DFT results

Task: estimate the MPB, on r²SCAN with the gap of HSE06 result for monoclinic Ba2BiTaO6.
Answer: minimum waveguide pitch (two guides, λ = 450 nm) 611 nm